4H-SiC (space group P63mc), Er incorporated on the C sublattice, 4H, C(k) site, q = +2, 1 unpaired electron, off-center Er, phonon-carrier scattering neglected, directionally averaged / PBEsol (partly with r²SCAN force constants) + T-matrix and Boltzmann transport (remark: the same calculation in r2SCAN missed its lab check on dopants that give free carriers; the defect's scattering is probably a little low; leaves out scattering by the defect's spin or reorientation; from a small supercell, whose images affect the defect strongly) / threshold defect concentration (10% decrease in lattice thermal conductivity κ_lat, 300 K): 6.5e+17 per cm³ / threshold defect concentration (50% decrease in lattice thermal conductivity κ_lat, 300 K): 1.2e+19 per cm³